Simulation summary

| crystal | symmetry | case | functional | remark | result |
|---|---|---|---|---|---|
| Y4Ir4Ga intermetallic | C2/m | neutral Ga on the Ir site (10-fold site), cell size N_atoms = 27 | optB88-vdW | - | density of states within about 0.4 eV of the Fermi level 0.625 states/eV per atom |
| lithium zinc cadmium nitride (Li8ZnCdN4) | P2/m | - | PET-OMat-S (machine-learned potential) | - | bulk modulus 64 GPa |
| CaLa2Se4 | P2/m | Na substituting for Ca, 1 in 4 | HSE06 | doubtful: it includes the strain energy of another functional's geometry | substitution energy 3.24 eV |
| Cd3SSe3Zn | Pm | neutral S vacancy, cell size N_atoms = 32 | HSE06 | - | calculated widest gap near the Fermi level 1.924 eV; calculated gap between filled and empty levels 1.924 eV |
| D019 Co3Mo | - | Na substituting for Co, 1 out of 18 | PET-OMat-S (machine-learned potential) | - | substitution energy 3.92 eV |
| LaAu2AgAl2 intermetallic | P-3m1 | - | HSE06 | - | calculated band gap 0.00 eV |
| titanium tungsten molybdenum silicide (TiWMo2Si8) | P4/mmm | - | r2SCAN+rVV10 | - | density of states within about 0.4 eV of the Fermi level 0.206 states/eV per atom |
| MgNi4P2 | R-3m | (10-11) surface, 9.7 Å film | r²SCAN | - | mean distance to the nearest neighbour 2.253 Å; distance between the film's outermost nuclei 8.359 Å; shortest distance between two atoms 2.148 Å |
| Ta3Nb3W4Mo2 | I4/mmm | - | BLYP | - | calculated band gap 0.00 eV |
| Y3Pd2Ga intermetallic | P4/mmm | - | HISS | - | density of states within about 0.4 eV of the Fermi level 0.447 states/eV per atom |
| rubidium potassium sodium arsenide (RbK3Na2As2) | P3m1 | (11-20) slab, 10.6-Å-thick slab | HISS | - | electron affinity 2.22 eV |
| Ti4MnCo3 intermetallic | P4/mmm | - | GGA-PBEsol | - | lattice constant a 2.956 Å; lattice constant c 11.52 Å; density 6.985 g/cm³; mean distance to the nearest neighbour 2.517 Å; mean distance from Co to its 14 nearest neighbours 2.707 Å |